Calculated properties

## amorphous InGaZnO4, O atom (bonded to 1 In and 2 Zn at 1.88 to 2.00 Å), defect-free, quenched sample 7
r²SCAN results
remark: such values missed their lab check; a learned potential made the glass
¹⁷O C_Q: 4.96 MHz
η (EFG): 0.11

## amorphous In-Ga-Zn-O (In:Ga:Zn = 10:1:1), O atom (bonded to 4 In at 2.15 to 2.32 Å), non-defective cell, melt-quench realization 2
LAK on r²SCAN geometries results
remark: such values missed their lab check; a learned potential made the glass
¹⁷O C_Q: 1.61 MHz

## indium gallium oxide (amorphous, 2 In per 1 Ga), O atom (neighbours Ga at 1.81 Å (which has 4 O), In at 2.13 Å (5 O), In at 2.15 Å (7 O); 2.25 Å from the defect) at an O vacancy (charge +2; the missing O was bonded to 2 In and 2 Ga; nearest metals Ga at 2.2 Å, In at 2.6 Å, In at 2.7 Å, Ga at 2.7 Å and Ga at 3.4 Å)
HSE06 on r²SCAN geometries results
remark: such values missed their lab check; a learned potential made the glass
¹⁷O C_Q: 5.71 MHz
η (EFG): 0.37

## amorphous In-Ga-Zn-O (In:Ga:Zn = 2:1:1), O atom (bonded to 2 In and 1 Zn; 3.16 Å from the defect) at an O vacancy holding two H (charge 0; as two H on metals; the missing O was bonded to 4 In; nearest metals In at 1.9 Å, In at 2.4 Å, In at 2.6 Å, In at 3.5 Å and In at 3.6 Å)
HSE06 on r²SCAN geometries results
remark: such values missed their lab check; a learned potential made the glass; includes a lasting rearrangement of the glass
¹⁷O C_Q: 5.20 MHz